Crystal & System & Functional & Remark & Bader effective charge of palladium in the ground state [e] & net Bader charge of the core-ionized palladium atom, core-hole charge included [e] & Spread of the Pd 3d5/2 initial-state shifts across like atoms (highest minus lowest) [eV] \\
\hline
bare Pd(111) & surface Pd atom (bonded to 9 Pd, and to Si of the adsorbate; level with the adsorbate-free surface's top heavy atom; one of 5 alike) beside reacted Si2Cl6 (split into Cl3Si (on Pd), 2 × Cl (on Pd) and ClSi (on Pd)), coverage 0.95 per nm² & r2SCAN on r2SCAN+rVV10 geometries & other products may be lower & -0.14 & 0.09 & 0.46 \\